DFT results

Hf$_3$WSi$_2$ (C2) | GGA-PBE | avg. NN distance at the Hf site (15 neighbors) 3.115 Å